Calculations on Ac3SbSe2 (P63/mmc) (element: F) with the filling of voids (a learned potential's choice of filling) yield a F atoms taken up per formula unit of 1. Calculations on monoclinic cobalt tetrafluoride (CoF4) (C2/c) with r²SCAN+U yield a largest atomic moment of 2.26 μB and a magnetisation of 0.00 T.